r2SCAN+rVV10 predicts that single Ru atom on freestanding monolayer 1H-MoS2 with a V_Mo defect (at its deepest site) has a distance from the sheet's mid-plane of 0.00 Å, a Bader charge of Ru of 0.61 e, a Hirshfeld moment of Ru of 0.00 μB, a net spin moment of 0 μB, a shortest Ru-S distance of 2.31 Å and a shortest Ru-Mo distance of 2.97 Å. r2SCAN+rVV10 gives a free-standing (011) film of 8 cation layers cut from polar orthorhombic (Pca21) ZrO2 (polar axis c, 1×2 cell, with 1 × (OH⁻ added on the positive face and H⁺ added on the negative face) per 76 Å² cell) (remark: not checked against measurements) an energy of the crystal that it was cut from relative to the bulk monoclinic (P21/c) phase of 34.8 meV per cation. DD-RSH-CAM gives N in an interstitial position in α-gallium(III) oxide (R-3c, No. 167) (remark: a lower state may be missing; a charge may not be stable; the host's gap may be too wide; this method missed its lab check) a transition level above valence band (-1/-3) of 5.84 eV and a transition level below conduction band (-1/-3) of 0.07 eV. transition-state theory on ωB97M-V//r2SCAN+rVV10 gives trimethylaluminium adsorbed on a full inhibitor layer of (dimethylamino)trimethylsilane (bound by SiMe3(NMe2) + H* → SiC3H9* + C2H7N; 2.7 per nm²) on a-Al2O3 with an OH site density of 7.2 sites/nm² (1.11 nm² cell, gas at 10 Pa) (remark: not checked against measurements; one patch of a glass that a learned potential made; the slab has a lower form; with estimated vibrations) a log10 of the equilibrium fractional coverage by the intact molecule, ignoring reactions (250 °C) of -5.5.